DFT results

3C-SiC (F-43m), N on C's site, charge +1, no free-carrier scattering
functional: HSE06 (partly with r2SCAN force constants) + T-matrix and Boltzmann transport
remark: the same calculation in r2SCAN missed its lab check on dopants that give free carriers; the defect's scattering is probably a little low; the change in the bonds probably reaches beyond the atoms calculated
defect concentration at which κ_latt(300 K) is 10% below its defect-free value: 2.9e+20 cm^-3

SiCl2CH3(ads) → SiClCH3(ads) + Cl(ads) on Si-terminated CoSi2(111)
functional: harmonic transition-state theory on optB88-vdW//rev-vdW-DF2
remark: the same calculation in rev-vdW-DF2 missed its lab check on barriers
lg(k_fwd/s⁻¹) at 200 °C: 9.8
lg(k_fwd/s⁻¹) at 300 °C: 10.2
lg(k_fwd/s⁻¹) at 400 °C: 10.6
common logarithm of the rate constant of the back reaction in s⁻¹ per site, at 300 °C and unit coverages: 11.1

Ru(0001)-(2×2) with 0.25 ML of O in hcp sites, F atom (bonded to B; one of 2 alike) of intact adsorbed BF3, areal coverage of 0.99 per square nanometer
functional: RPBE ΔSCF on r2SCAN+rVV10 geometries
remark: not checked against measurements
ΔEB(F 1s) relative to B-bonded F in BF3 gas with the surface's pre-adsorption work function added: -4.34 eV

pristine monoclinic HfO2(-111), ligand transfer O* + NbF5 → O-NbF4* + F*, which hands F to a top Hf atom (originally bonded to 6 O), periodic surface cell, 1.31 nm² in area
functional: ωB97M-V//r2SCAN+rVV10
remark: not checked against measurements; a higher saddle may lie on the way
activation barrier relative to the adsorbed state: 0.49 eV
saddle-point energy relative to the separated reactants: -3.09 eV
reverse reaction barrier: 0.40 eV